Ti3FeRh2 in P4/mmm by r2SCAN -> bulk modulus B 204 GPa
BaCu₂ in P6/mmm by HSEsol -> bulk modulus B 40 GPa